At the PW91 level, Mg₂SnGeO₆ in R3 shows a calculated direct band gap of 3.397 eV.
As measured, unstrained WO3 (P21/c) has a smallest direct gap of 3.5 eV (direct optical gap, photoelectrochemical). According to B3LYP, ReO3-type WO₃ (-2% [110] uniaxial strain) has a calculated direct band gap of 2.985 eV.
At the PBEsol level, a 2D slab of Hf₂ZrS₆ (+2% equibiaxial in-plane strain) shows a calculated direct band gap of 1.342 eV.
According to GLLB-SC, Sr2PdO3 in Immm (+2% uniaxial strain along [001], other dimensions held) has a calculated direct band gap of 1.344 eV.
According to HSE03, a 2D slab of GeSnCl₄ (lattice parameters set to CdSnCl₄ values) has a calculated direct band gap of 3.489 eV.
At the GW (G0W0@PBE) level, BaSrHfTiO₆ in F4̄3m (ε_biax = -0.75% in the (001) plane) shows a calculated direct band gap of 4.048 eV.
At the HSE06@PBE level, InAlO₃ in R3c (ε_biax = -0.5% in the (101̄0) plane) shows a calculated direct band gap of 3.823 eV.
At the HSE06 level, Ge₂Si₃ in Cm shows a calculated direct band gap of 1.513 eV.